DFT results

* H-passivated Si(111), reaction GeCl2(g) + H* → GeHCl2* (insertion in a surface bond) at a surface Si atom, 1.15 nm² surface cell: HSE06-D3(BJ)//r2SCAN+rVV10 (remark: not checked against measurements) E$_{ads}$ of the unreacted molecule (negative = bound) -0.59 eV, ΔE$_{rxn}$ from the separated reactants to the product -1.16 eV
* (101) face of α-cristobalite (SiO$_{2}$) bearing 4.9 single silanols (≡Si–OH) per square nanometre, reaction O-AlCl(OH)* + H2O → O-Al(OH)2* + HCl (co-reactant's ligand exchange; following O-H* + AlCl3 → O-AlCl2* + HCl and then O-AlCl2* + H2O → O-AlCl(OH)* + HCl; the grafted Al is bonded to one O and one OH of the surface), 1.63 nm² supercell: rev-vdW-DF2//r2SCAN+rVV10 (remark: not checked against measurements) binding energy of the reactant to the surface (negative if bound) -0.92 eV, reaction energy from separated reactants to separated products 0.32 eV, reaction energy ΔE from non-interacting reactants to adsorbed products, desorption not included -0.24 eV, E$_{des}$ of the gas-phase product 0.56 eV
* clean Ge(100)-p(2×2) with buckled dimers, reaction GaMe3 → GaMe2* + Me* (dissociative adsorption), 1.28 nm² surface cell: rev-vdW-DF2//r2SCAN+rVV10 (remark: not checked against measurements) E$_{ads}$ of the unreacted molecule (negative = bound) -0.42 eV, ΔE$_{rxn}$ from the separated reactants to the product -1.68 eV, E(product, best site found) − E(separated reactants) -1.72 eV
* NH$_{2}$/NH-terminated β-Si$_{3}$N$_{4}$(10-10) (4.5 NH$_{2}$/nm², 4.5 NH/nm²), etch step (*N)Si(OH)3 + H2O(g) → *NH + Si(OH)4(g) (H2O breaking the last Si-N back bond; once the site has reacted with 2 H2O; the site also has a dative bond to *NH2), 1.32 nm² surface cell: HSE06-D3(BJ)//r2SCAN+rVV10 with a ωB97M-V cluster correction (remark: not checked against measurements) adsorption energy ΔE$_{ads}$ of the unreacted species (more negative = more strongly bound) -0.69 eV, reaction energy from separated reactants to separated products -0.12 eV, adsorbed product complex energy with respect to the isolated reactants -1.54 eV, desorption energy E$_{des}$ of the volatile product 1.42 eV